Calculations on rhombohedral NiRu (R-3m) with DFT-PBEsol yield a lattice constant a of 2.587 Å, a lattice constant c of 12.45 Å, a density of 11.02 g/cm³ and a mean distance to the nearest neighbour of 2.557 Å.
Calculations on rhombohedral C<sub>2</sub>SiTi (R3m) (+2% (0001) biaxial strain) with DFT-PBEsol yield a lattice constant a of 3.237 Å, a lattice constant c of 15.83 Å, a density of 3.468 g/cm³, a mean distance to the nearest neighbour of 1.942 Å, a shortest distance from C to its first shell of neighbours of 1.903 Å and a longest distance from C to its first shell of neighbours of 2.063 Å.
Measurements on CoSi2 (C1, Fm-3m) at ambient pressure find a density of 4.98 g/cm³. Measurements on CoSi2 (cubic, Fm-3m) at ambient pressure find a = 5.365 Å. Calculations on fluorite-type CoSi2 (Fm-3m) (at 4 GPa) with DFT-PBEsol yield a lattice constant a of 5.278 Å, a density of 5.201 g/cm³, a mean distance to the nearest neighbour of 2.285 Å, a shortest distance from Si to its first shell of neighbours of 2.285 Å, a longest distance from Si to its first shell of neighbours of 2.285 Å and a change in volume of -1.951 %.
Experimentally, unstrained CuZn (CsCl type (B2), Pm-3m) has a = 2.956 Å. Experimentally, unstrained CuZn (zhanghengite, Pm-3m) has a density of 8.32 g/cm³ (calculated from X-ray cell). With DFT-PBEsol, we obtain for beta-brass (CuZn) (Pm-3m) (+2% (111) biaxial strain) a lattice constant a of 2.938 Å, a density of 8.446 g/cm³, a mean distance to the nearest neighbour of 2.493 Å, a shortest distance from Zn to its first shell of neighbours of 2.493 Å, a longest distance from Zn to its first shell of neighbours of 2.562 Å and a strain normal to the (111) plane of -1.075 %.